Calculated properties

| formula | symmetry | case | method | remark | result |
|---|---|---|---|---|---|
| Al5V4 | #139 | Mn-on-vanadium substitution (Mn_V), substituted fraction x = 1/12 | r2SCAN | doubtful: the cells may be in different spin or electronic states, so their differences needn't come from the stated change | D(E) averaged from about 0.4 eV below to about 0.4 eV above EF 0.445 states/eV per atom; spin polarisation near the Fermi level -5.52 %; total spin moment per cell 5.967 Bohr magnetons |
| ZrNbCAs | P-3m1 | neutral As-on-C antisite (next to 6 Nb), 32-atom cell | PBEsol | - | D(E) averaged from about 0.4 eV below to about 0.4 eV above EF 0.257 states/eV per atom |
| C2SiTi3 MAX phase | - | Zr-on-Ti substitution (Zr_Ti) (3-fold site), substituted fraction x = 1/24 | HSE06 | - | D(E) averaged from about 0.4 eV below to about 0.4 eV above EF 0.256 states/eV per atom |
| 4H hexagonal silver | - | substitutional Ca dopant (Ca_Ag) (site 2 of 2), substituted fraction x = 1/36 | BLYP | doubtful | D(E) averaged from about 0.4 eV below to about 0.4 eV above EF 0.265 states/eV per atom |
| AgW3 | #221 | neutral vacant W site (Va_W), supercell size: 32 atoms | MS2 | - | D(E) averaged from about 0.4 eV below to about 0.4 eV above EF 0.641 states/eV per atom |
| As3Au5Ba2 | #21 | - | HSE06 | - | D(E) averaged from about 0.4 eV below to about 0.4 eV above EF 0.262 states/eV per atom |
| Cu9Ga5Y3Zn | #155 | intermediate pair | HSE06 | - | D(E) averaged from about 0.4 eV below to about 0.4 eV above EF 0.388 states/eV per atom |
| Co2La5Sn | #69 | - | r2SCAN | - | D(E) averaged from about 0.4 eV below to about 0.4 eV above EF 0.915 states/eV per atom |
| AuSrZn3 | #107 | neutral interstitial B (B_i), supercell size: 25 atoms | MGGAC | - | D(E) averaged from about 0.4 eV below to about 0.4 eV above EF 0.437 states/eV per atom |
| Pt2AgTe3 | P-3m1 | - | r²SCAN+SOC | - | D(E) averaged from about 0.4 eV below to about 0.4 eV above EF 0.314 states/eV per atom |
| InScZr4 | #12 | Hf-on-Sc substitution (Hf_Sc), substituted fraction x = 1/6 | BEEF-vdW | - | D(E) averaged from about 0.4 eV below to about 0.4 eV above EF 1.205 states/eV per atom |
| SrPd2ZnGa | I-4m2 | - | OFR2 | - | D(E) averaged from about 0.4 eV below to about 0.4 eV above EF 0.439 states/eV per atom |
| HfIn7Pt12 | #187 | pair in the close arrangement | r²SCAN+D3(BJ)-ATM+SOC | - | D(E) averaged from about 0.4 eV below to about 0.4 eV above EF 0.253 states/eV per atom |
| Al5NbTi2 | #139 | Zn-on-Al substitution (Zn_Al) (next to 8 Al and 4 Nb), substituted fraction x = 1/25 | PBEsol | - | D(E) averaged from about 0.4 eV below to about 0.4 eV above EF 0.592 states/eV per atom |
| ordered Sr2Al2.5Ga0.5 | #38 | - | SG4 | - | D(E) averaged from about 0.4 eV below to about 0.4 eV above EF 0.692 states/eV per atom |
| Cr2GaC MAX phase | P63/mmc | Sc substituting for Cr, 1 in 16 | r2SCAN | doubtful | D(E) averaged from about 0.4 eV below to about 0.4 eV above EF 0.517 states/eV per atom; spin polarisation near the Fermi level 40.40 %; total spin moment per cell 17.03 Bohr magnetons; max. atomic spin moment ms 2.305 Bohr magnetons |